Calculated properties

compound  case  theory  remark  static dielectric constant perpendicular to c at fixed strain  static dielectric constant along c at fixed strain
wurtzite-type Al0.75Sc0.25N with gallium substituted on 16.7% of the cation sites  (0001) film at +1% biaxial strain, one quasi-random Al28Sc12Ga8N48 cell  LDA  not checked against measurements  9.83  13.18